DFT results

ZB gallium(III) arsenide, aluminum at an interstitial site (Al_i), charge +1, no free-carrier scattering / r2SCAN + T-matrix and Boltzmann transport (remark: this method missed its lab check on dopants that give free carriers; the defect's scattering is probably a little low) / threshold defect concentration (10% decrease in lattice thermal conductivity κ_lat, 300 K): 7e+18 cm^-3 / threshold defect concentration (50% decrease in lattice thermal conductivity κ_lat, 300 K): 1.2e+20 cm^-3
cubic diamond (carbon), titanium at an interstitial site (Ti_i), neutral / HSE06 (partly with r2SCAN force constants) + T-matrix and Boltzmann transport (remark: the same calculation in r2SCAN missed its lab check; from a small supercell, whose images affect the defect strongly) / threshold defect concentration (10% decrease in lattice thermal conductivity κ_lat, 300 K): 1e+18 cm^-3 / threshold defect concentration (50% decrease in lattice thermal conductivity κ_lat, 300 K): 1.4e+19 cm^-3
cubic indium(III) phosphide in F-43m, copper substituting for indium (Cu_In), charge -2, no free-carrier scattering / PBEsol (partly with r2SCAN force constants) + T-matrix and Boltzmann transport (remark: the same calculation in r2SCAN missed its lab check on dopants that give free carriers; the defect's scattering is probably a little low; the change in the bonds probably reaches beyond the atoms calculated) / threshold defect concentration (10% decrease in lattice thermal conductivity κ_lat, 300 K): 1.2e+19 cm^-3 / threshold defect concentration (50% decrease in lattice thermal conductivity κ_lat, 300 K): 2e+20 cm^-3
alpha-Al2O3 in R-3c, Li on Al's site, charge -2, no free-carrier scattering, averaged over directions / PBEsol (partly with r2SCAN force constants) + T-matrix and Boltzmann transport (remark: the same calculation in r2SCAN missed its lab check on dopants that give free carriers; the defect's scattering is probably a little low) / threshold defect concentration (10% decrease in lattice thermal conductivity κ_lat, 300 K): 9.3e+19 cm^-3
3C-SiC in F-43m, Co on Si's site, charge +1, no free-carrier scattering / HSE06 (partly with r2SCAN force constants) + T-matrix and Boltzmann transport (remark: the same calculation in r2SCAN missed its lab check on dopants that give free carriers; the defect's scattering is probably a little low; may not be converged in the phonon mesh; from a small supercell, whose images affect the defect strongly) / threshold defect concentration (10% decrease in lattice thermal conductivity κ_lat, 300 K): 6e+18 cm^-3 / threshold defect concentration (50% decrease in lattice thermal conductivity κ_lat, 300 K): 1.2e+20 cm^-3
2H-aluminum nitride, hydrogen substituting for nitrogen (H_N), neutral, H relaxed off the site, like an interstitial beside a vacancy, averaged over directions / PBEsol (partly with r2SCAN force constants) + T-matrix and Boltzmann transport (remark: the same calculation in r2SCAN missed its lab check) / threshold defect concentration (10% decrease in lattice thermal conductivity κ_lat, 300 K): 4.4e+18 cm^-3 / threshold defect concentration (50% decrease in lattice thermal conductivity κ_lat, 300 K): 5.9e+19 cm^-3
zinc-blende AlP in F-43m, As on Al's site, charge +2, no free-carrier scattering / r2SCAN + T-matrix and Boltzmann transport (remark: this method missed its lab check on dopants that give free carriers; the defect's scattering is probably a little low) / threshold defect concentration (10% decrease in lattice thermal conductivity κ_lat, 300 K): 1e+19 cm^-3 / threshold defect concentration (50% decrease in lattice thermal conductivity κ_lat, 300 K): 1.3e+20 cm^-3
magnesia (MgO) in Fm-3m, selenium substituting for oxygen (Se_O), neutral / HSE06 (partly with r2SCAN force constants) + T-matrix and Boltzmann transport (remark: the same calculation in r2SCAN missed its lab check) / threshold defect concentration (10% decrease in lattice thermal conductivity κ_lat, 300 K): 1.8e+19 cm^-3 / threshold defect concentration (50% decrease in lattice thermal conductivity κ_lat, 300 K): 3.2e+20 cm^-3
wurtzite zinc(II) oxide in P6_3mc, zinc monovacancy (V_Zn), charge -2, no free-carrier scattering, averaged over directions / r2SCAN + T-matrix and Boltzmann transport (remark: this method missed its lab check on dopants that give free carriers; the defect's scattering is probably a little low; a lower structure may have been missed; this charge state may not be the stable one; rough, as an atom is too loosely held to be harmonic) / threshold defect concentration (10% decrease in lattice thermal conductivity κ_lat, 300 K): 6.1e+18 cm^-3 / threshold defect concentration (50% decrease in lattice thermal conductivity κ_lat, 300 K): 8.5e+19 cm^-3
monoclinic gallium(III) oxide, copper substituting for gallium (Cu_Ga), octahedral Ga site, neutral, 2 unpaired electrons, averaged over directions / HSE06 (partly with r2SCAN force constants) + T-matrix and Boltzmann transport (remark: the same calculation in r2SCAN missed its lab check; leaves out scattering by the defect's spin or reorientation) / threshold defect concentration (10% decrease in lattice thermal conductivity κ_lat, 300 K): 5.8e+20 cm^-3
zinc-blende Ge0.5Si0.5, hafnium substituting for germanium (Hf_Ge), ordered model, neutral, Hf relaxed off the site / r2SCAN + T-matrix and Boltzmann transport (remark: this method missed its lab check; the real, disordered material conducts heat much less well) / threshold defect concentration (10% decrease in lattice thermal conductivity κ_lat, 300 K): 7.9e+17 cm^-3 / threshold defect concentration (50% decrease in lattice thermal conductivity κ_lat, 300 K): 1.4e+19 cm^-3
rutile stannic oxide in P4_2/mnm, scandium substituting for tin (Sc_Sn), charge -1, no free-carrier scattering, averaged over directions / HSE06 (partly with r2SCAN force constants) + T-matrix and Boltzmann transport (remark: the same calculation in r2SCAN missed its lab check on dopants that give free carriers; the defect's scattering is probably a little low) / threshold defect concentration (10% decrease in lattice thermal conductivity κ_lat, 300 K): 9e+19 cm^-3